First-principles data

DD-PBE0 + transition-state theory with r2SCAN prefactors gives H_i in a-In-Sn-Zn-O (In:Sn:Zn = 4:1:1) (model 5 (150 atoms/cell)) (remark: a learned potential made the glass; the activation energy is too high, to judge by measurements on In-Ga-Zn oxides) an Ea from an Arrhenius fit of the defect diffusivity over 100–400 °C, charge state +1 of 1.23 eV and a log10 of the diffusion pre-exponential factor D0 in cm²/s, charge state +1, 100 to 400 °C of -1.3.
HSE06 gives Va_{P}–H_{i} in zincblende gallium phosphide (charge +1, spin 1/2, about Cs symmetry, nucleus: P with 4 Ga at 2.35 to 2.38 Å, 2.37 Å from the atom with the most spin, mean of 2 alike) (remark: this charge is never the stable one; the isotropic part lacks core polarization) a ³¹P HFC Axx (principal value of smallest magnitude) of 37.8 MHz, a ³¹P hyperfine parameter Ayy (principal value of intermediate magnitude) of 40.3 MHz and a largest-magnitude principal value of the ³¹P hyperfine tensor of 61.5 MHz.
r2SCAN + transition-state theory gives interstitial H in a-InGaZnO4 at a reduced density of 5.24 g/cm³ (model 5 (168 atoms/cell)) (remark: a learned potential made the glass; the activation energy is too high, to judge by measurements) a base-10 logarithm of the defect diffusivity in cm²/s at 100 °C in the +1 charge state of -14.7, a base-10 logarithm of the defect diffusivity in cm²/s at 200 °C in the +1 charge state of -11.9, a base-10 logarithm of the defect diffusivity in cm²/s at 300 °C in the +1 charge state of -10.2 and a base-10 logarithm of the defect diffusivity in cm²/s at 400 °C in the +1 charge state of -9.0.
TASK gives substitutional B on a threefold-coordinated Si site with three Si neighbors near the HfO2/Si(001) interface (0.7 Å deep in Si, interface 2, bottom Si(001)/HfO2 interface) (remark: one site in one model; the same calculation in HSE06 missed its lab check) a thermodynamic transition level ε(0/-1) relative to the Si valence band maximum of 0.57 eV.
RPBE on rescaled rev-vdW-DF2 geometries predicts that outward diffusion of Si at the Rh(110) surface (1.6 Si atoms/nm², from its most stable site 2.15 to 4.3 Å deep to that on the surface) (remark: not checked against measurements; metastable, as a structure with a displaced host atom lies over 1 eV lower; a whole plane shifted sideways, so it may depend on the slab's size; the saddle leads to a state with a displaced host atom; not the effective barrier, as the route passes a lower minimum that would trap the atom) has a saddle-point energy relative to the initial site, ZPE not included of 0.27 eV.
PBEsol ΔSCF on r2SCAN+rVV10 geometries gives a surface Ta atom (bonded to 5 N, and to F of the adsorbate; 0.7 Å below the adsorbate-free surface's top heavy atom; one of 3 alike) beside intact adsorbed SiF4 on adsorbate-free cubic-phase TaN(100) with structural distortion (adsorbed at an areal density of 0.65/nm²) (remark: its lab check passed, but had no case like this; the thin slab distorts; the surface is metastable, as it has a lower form; partly dissociated, with a bond stretched by over 18%; the slab is probably too thin, so it may be 0.4 eV off; its calibration, in a metal, may not carry over) a Ta 4f7/2 binding energy (referenced to the Fermi level, calibrated to one measured line) of 23.86 eV.
RPBE on r2SCAN geometries gives the point defect Li_{Nb} in hexagonal niobium nitride (P-6m2, no. 187) (remark: not checked against measurements) a Li impurity formation energy, referenced to bulk Li and bulk Nb of 1.98 eV.
rev-vdW-DF2 predicts that a 5-atom Re cluster on α-cristobalite SiO2(101) with 2.4 OSiMe3 and 2.4 OH per nm² (unreacted with the surface) (remark: the same calculation in r2SCAN+rVV10 missed its lab check; may include a change of the surface itself; an atom lies within the surface; a lower flat form between the capping groups may have been missed; rests on an intact structure that is metastable against reacting with the surface; the flat form may be barely stable, or a saddle; the flat form isn't level) has an energy of the heaped or upright form relative to the flat-lying form of -3.08 eV.
r2SCAN predicts that grain-boundary Cr in bcc Mo, S3 (111)[1-10] symmetric tilt boundary (solute concentration at the boundary of 1 atom/0.69 nm²) (remark: not checked against measurements) has a free-surface segregation energy, ΔE_seg^FS, relative to substitutional solute in bulk Mo, for the lowest-energy site on either fracture surface (negative = segregation favored) of -0.54 eV.
PBEsol gives germanium impurity at the CSL Σ3 (112)[1-10] symmetric tilt boundary in face-centred cubic copper (solute concentration at the boundary of 1 atom/0.63 nm²) (remark: the same calculation in r2SCAN missed its lab check) an E_seg at the most favorable segregation site, relative to a substitutional site in bulk Cu (negative if bound) of -0.11 eV.
DLPNO-CCSD(T)/CBS//B3LYP-D4 plus ωB97M-V/SMD solvation predicts that the aqueous cleavage of the Si-O bond of Si(CH3)(OH)2-OH (a cluster model of a low-k organosilicate) by OH⁻ (3 additional explicit water molecules, 1 M etchant, associative mechanism) (remark: this method missed its lab check) has a ΔG of the reactant complex vs. separated reactants (25 °C) of 1.3 kJ/mol, a Gibbs free energy change at 25 °C from the separated reactants to transition state 1 (Si-O bond-forming step) of 51.1 kJ/mol, a ΔG(separated reactants → intermediate adduct) at 25 °C of 35.9 kJ/mol, a G(TS2) − G(separated reactants) for the Si–O bond-breaking step at 25 °C of 52.3 kJ/mol and a Gibbs free energy change from the separated reactants to the product complex at 25 °C of 1.1 kJ/mol.
r2SCAN predicts that an H atom (neighbours In at 1.85 Å (which has 5 O), In at 2.10 Å (4 O); nearest O at 2.49 and 2.51 Å) at an O vacancy holding one H (charge -1; as H on metal; the missing O was bonded to 3 In and 1 Zn; nearest metals In at 2.0 Å, Zn at 2.2 Å, In at 2.3 Å, In at 2.3 Å and Ga at 3.0 Å) in amorphous phase of In-Ga-Zn-O with 3:1:1 cation stoichiometry (remark: such values missed their lab check, which had only other elements; a learned potential made the glass; it may ionize in a larger cell; metals trap two of the electrons, and in HSE06 such forms are almost never as stable as charge +1; includes a lasting rearrangement of the glass) has a ²H quadrupole coupling constant C_Q of 0.039 MHz and a quadrupole asymmetry parameter η of 0.56.